DFT results

| Crystal | Symmetry | System | Functional | Remark | Solution enthalpy referenced to the pure solute element [eV] |
|---|---|---|---|---|---|
| Pt5Se4 | P21/c | Au at infinite dilution | r2SCAN meta-GGA | it replaces Pt; with a chemical potential of -0.21 eV for the replaced atom | 0.53 |